First-principles data

Compound; Space group; Method; Specific surface energy [J m⁻²]
Gd₂Mo₄O₁₅ (10-1) surface; P-1; DFT-r2SCAN; 0.53